With PBEsol on r2SCAN+rVV10 geometries, we obtain for a freestanding (110)-oriented monoclinic Hf0.5Zr0.5O2 (P21/c) thin film with a thickness of 8 cation layers (alternating Hf and Zr planes, 1 HF adsorbed per 38 Å² cell on each surface) (remark: not checked against measurements; sensitive to the arrangement of H) a magnitude of the difference between its faces' vacuum levels of 0.07 eV. Calculations on a free-standing (111) film of 5 cation layers cut from cubic (Fm-3m) HfO2 (with 2 × (O replaced by NH) on each face per 44 Å² cell) with r2SCAN+rVV10 (remark: not checked against measurements; the film left that phase as it relaxed, and what it became depends on the search; sensitive to the arrangement of H) yield a magnitude of the difference between its faces' vacuum levels of 0.00 eV.